1. cubic lithium titanium iridium silicide (LiTiIrSi) (F-43m), temperature: 300: r²SCAN κph ∥ c (300 K, BTE, r2SCAN) 20.37 W/m·K
2. tetragonal Ag2ZnSiTe4 (I-4), temperature: 300: r²SCAN κph ∥ c (300 K, BTE, r2SCAN) 1.22 W/m·K
3. pyrochlore Pr2Sn2O7, temperature: 300: r²SCAN+rVV10 κph ∥ c (300 K, BTE, r2SCAN) 6.66 W/m·K
4. monoclinic SrPbDyTaO6 (P21/c), temperature: 300: r²SCAN κph ∥ c (300 K, BTE, r2SCAN) 1.43 W/m·K
5. Cd4In6Sb12Te (I-43m), temperature: 300: r²SCAN κph ∥ c (300 K, BTE, r2SCAN) 2.83 W/m·K
6. tetragonal Be3SiAs2Te2 (P-4m2), temperature: 300: r²SCAN+rVV10 κph ∥ c (300 K, BTE, r2SCAN) 42.93 W/m·K
7. orthorhombic Zn2InPS2 (Cmc21), temperature: 300: r²SCAN+rVV10 κph ∥ c (300 K, BTE, r2SCAN) 23.91 W/m·K
8. LiGaGeSi4As2 (R3m), temperature: 300: r²SCAN+rVV10 κph ∥ c (300 K, BTE, r2SCAN) 5.34 W/m·K
9. α-SnS (Pnma), temperature: 300: r²SCAN+rVV10 κph ∥ c (300 K, BTE, r2SCAN) 1.78 W/m·K [expt.: thermal conductivity 3.03 W/(m K) (single crystal, 298 K, lattice part, before Se alloying)]
10. orthorhombic rubidium niobium indium phosphide (Rb4NbInP4) (I222), temperature: 300: r²SCAN κph ∥ c (300 K, BTE, r2SCAN) 1.87 W/m·K
11. kyanite-type Al2GeO5, temperature: 300: r²SCAN κph ∥ c (300 K, BTE, r2SCAN) 22.69 W/m·K
12. tetragonal HgGaAlSiAs4 (I-4), temperature: 300, grain: 50: r²SCAN+rVV10 κph ∥ c (300 K, BTE, r2SCAN) 6.53 W/m·K, r²SCAN+vdW ratio κph(50 nm grains)/κph(bulk) at 300 K 38 %